Simulation summary

cubic RuMg₂H₆(1 1 1) slab in No. 225, 3.8 Å film by SCAN (remark: doubtful: it includes the strain energy of another functional's geometry) -> surface energy σ 0.5 J/m^2
Mg8Bi in I4/mmm, (001) surface, 8.9 Å film by r2SCAN -> surface energy σ 0.7 J/m^2
tetragonal Co₅V₂Ta(1 0 0) slab in No. 139, 5.4 Å film by BEEF-vdW (remark: doubtful: it includes the strain energy of another functional's geometry) -> surface energy σ 2.8 J/m^2
orthorhombic MgCaBa₃(0 0 1) slab in No. 63, 12.5 Å film by PET-MAD-S 1.6 (machine-learned potential) -> surface energy σ 0.3 J/m^2
trigonal CdSr₂O₃(10-10) slab in No. 164, 9.2 Å film by PBEsol -> surface energy σ 1.3 J/m^2
tetragonal Al₂Ir₂La(1 0 0) slab in No. 129, 10.7 Å film by r²SCAN+D3(BJ) -> surface energy σ 1.9 J/m^2
monoclinic Zn₂Rh₄Sr₃(0 0 1) slab in No. 12, 8.3 Å film by rev-vdW-DF2 (remark: doubtful: it includes the strain energy of another functional's geometry) -> surface energy σ 1.1 J/m^2
orthorhombic SnAg₄Au(1 1 0) slab in No. 38, 7.7 Å film by MACE-MPA-0 (machine-learned potential) (remark: doubtful: the cells may differ in a second way, such as a distortion that only some of them made, so their differences needn't come from the stated change) -> surface energy σ 0.5 J/m^2
beta-YF3-type gadolinium trifluoride(1 0 0) slab, 9.8 Å film by PBEsol -> surface energy σ 0.9 J/m^2
hexagonal NiPdCo₄(11-20) slab in No. 187, 5.1 Å film by EAM (force field) -> surface energy σ 2.0 J/m^2
rhombohedral V₂TiC₂(11-20) slab in No. 166, 10.3 Å film by r²SCAN+D3(BJ) -> surface energy σ 4.0 J/m^2
hexagonal In₃PdIr₂Mg₃(10-10) slab in No. 189, 6.6 Å film by r²SCAN+SOC -> surface energy σ 1.4 J/m^2
Ca2PbBr6 in P-31m, (10-11) surface, 9.0 Å film by r²SCAN+SOC (remark: doubtful: it includes the strain energy of another functional's geometry) -> surface energy σ 0.2 J/m^2
monoclinic Ga₄NP₂As(0 1 0) slab in No. 8, 5.6 Å film by PBEsol -> surface energy σ 0.8 J/m^2
monoclinic Ga₃La(0 0 1) slab in No. 12, 20.8 Å film by BEEF-vdW (remark: doubtful: it includes the strain energy of another functional's geometry) -> surface energy σ 0.9 J/m^2
orthorhombic W₂TaTi(0 1 0) slab in No. 44, 6.8 Å film by EAM (force field) -> surface energy σ 2.0 J/m^2
Ta3Cr in P4/mmm, (110) surface, 8.9 Å film by PBEsol -> surface energy σ 2.7 J/m^2
orthorhombic PdK₂S₂(0 1 0) slab in No. 36, 17.2 Å film by PET-MAD-S 1.6 (machine-learned potential) -> surface energy σ 0.6 J/m^2
tetragonal InIr₂Nb₂(1 0 0) slab in No. 127, 11.5 Å film by r2SCAN -> surface energy σ 2.4 J/m^2
tetragonal Al₈Rh(0 0 1) slab in No. 139, 7.9 Å film by rev-vdW-DF2 (remark: doubtful: it includes the strain energy of another functional's geometry) -> surface energy σ 1.2 J/m^2
orthorhombic ordered Sn₀.₅Si₀.₅O₂(0 1 0) slab in No. 65, 6.4 Å film by PBEsol -> surface energy σ 1.1 J/m^2
GdNi4As2 in P42/mnm, (100) surface, 14.4 Å film by PBEsol -> surface energy σ 1.8 J/m^2
monoclinic Zn₆PdSc₂(1 0 0) slab in No. 12, 9.0 Å film by PBEsol -> surface energy σ 1.2 J/m^2
rhombohedral Sn₂Ca(11-20) slab in No. 166, 6.6 Å film by r2SCAN -> surface energy σ 0.8 J/m^2